We ran r2SCAN on RuRhNi3 in Cm and found that its E_form is 0.08 eV/atom.

When the (010) facet of monoclinic SbAlTe3 in P21/m (6.1 Å film) is calculated with HSE06, the E_vac − E_CBM is 4.28 eV.

When the (100) surface of Ag4Al3 in Immm (4.6 Å film) is calculated with HSE06 (remark: doubtful), the mean density of states in a window of roughly ±0.2 eV centred on E_F is 0.366 states/eV per atom.

When VH4O2Cl2 in C2/m is calculated with LDA+U (remark: not the ground state), the volume is 11.7 Å³ per atom.